SiO$_2$ (amorphous, Si-CH$_3$ coverage 4.1 nm⁻²), O atom (in a molecule with no bond to the surface; bonded to C and Si; one of 3 alike) of intact adsorbed SiPh(OMe)3, surface coverage 0.69 nm⁻² | r2SCAN ΔSCF on r2SCAN+rVV10 geometries (remark: not checked against measurements; one small patch, and a learned potential made the glass) | initial-state part of the O 1s shift (relative to O bonded to C and Si in gaseous SiPh(OMe)3): -0.07 eV